Simulation summary

When a neutral P atom on N's site in H-covered AlN(0001) (H on three top atoms in four, 1.00 nm² cell) is calculated with r2SCAN+rVV10 (remark: charges from the smooth valence density), the Bader charge of the P atom (in the fourth atomic layer) is -2.33 e and the Bader charge of the P atom (in the sixth atomic layer) is -2.27 e.
We ran r2SCAN+rVV10 on phosphorus replacing aluminum (P_Al) in ordered AlSb0.75As0.25 (P-43m) (alloy with an ordered atomic arrangement) and found that its phosphorus Bader net charge at a total defect charge of +2 is -0.42 e, its phosphorus Bader net charge at a total defect charge of +1 is -0.36 e and its phosphorus Bader net charge at a total defect charge of 0 is -0.30 e.